Calculated properties

1. RuNiSi2 [P4/mmm]: r²SCAN (remark: doubtful) Fermi-surface average of v_F 5.145 10⁵ m/s
2. B2 PdCu, at a pressure of 6 GPa: r²SCAN Fermi-surface average of v_F 4.363 10⁵ m/s
3. CaSn [Cmcm, #63], under uniaxial strain of +1% in the [001] direction: WC (remark: doubtful) Fermi-surface average of v_F 4.138 10⁵ m/s
4. ZrCrN2 [P-6m2]: WC Fermi-surface average of v_F 1.647 10⁵ m/s
5. B2 GdCu: LDA Fermi-surface average of v_F 4.006 10⁵ m/s, largest local magnetic moment (spin contribution) 6.920 μB
6. BaCdSn2 [Amm2, #38]: RPBE+SOC (remark: doubtful) Fermi-surface average of v_F 5.986 10⁵ m/s
7. CsCl-type ZrCu: r²SCAN Fermi-surface average of v_F 4.359 10⁵ m/s, spin polarization near the Fermi level -4.10 %, G_VRH 38.43 GPa, VRH Young's modulus 104.6 GPa, C11 163.9 GPa, C12 105.6 GPa; vs experiment: ZrCu (amorphous): shear modulus 31.25 GPa (metallic glass), Young's modulus 85.3 GPa (293 K)
8. NiAl2 [P-3m1, #164]: rev-vdW-DF2 (remark: doubtful) Fermi-surface average of v_F 5.724 10⁵ m/s
9. InPtAgGa [F-43m, #216]: revPBE+SOC Fermi-surface average of v_F 7.418 10⁵ m/s
10. NbRu2Ti [Fm-3m]: PW91 Fermi-surface average of v_F 3.226 10⁵ m/s
11. HfH2 [I4/mmm, #139], constrained to the TiH2 lattice: PBE (remark: doubtful) Fermi-surface average of v_F 4.044 10⁵ m/s
12. Li2InSb [P4/mmm, #123], under biaxial strain of +1.6% in the (001) plane: LDA (remark: doubtful) Fermi-surface average of v_F 9.505 10⁵ m/s